Calculated properties

Formula, Symmetry, System, Method, True tensile stress at 15% strain [GPa], True tensile stress at 17.5% strain [GPa], True tensile stress at 20% strain [GPa]
hexagonal SiC (silicon carbide), P6_3mc, "6H polytype, in tension along [0001], other stresses relaxed", DFT (PBEsol), 48.2, 47.3, 42.7